Compound & System & Method & Remark & Result \\
\hline
Xe + Xe system (two neutral atoms in free space) & lowest of the calculated electronic states & scalar-relativistic r²SCAN & - & highest occupied orbital energy (1.4 Å apart) -2.45 eV; highest occupied orbital energy (1.5 Å apart) -2.49 eV; highest occupied orbital energy (1.6 Å apart) -2.19 eV; highest occupied orbital energy (1.8 Å apart) -2.52 eV; highest occupied orbital energy (2 Å apart) -2.59 eV; highest occupied orbital energy (2.2 Å apart) -3.59 eV \\
tetragonal P42/nmc Hf$_{0.5}$Zr$_{0.5}$O$_2$ with N occupying 6.25% of anion sites and compensating V_O on 3.12% of O sites & fully relaxed Hf$_{16}$Zr$_{16}$O$_{58}$N$_4$ supercell, one special quasi-random structure & PBEsol & the same calculation in r2SCAN+rVV10 missed its lab check & energy relative to the polar Pca21 phase 7.7 meV per formula unit \\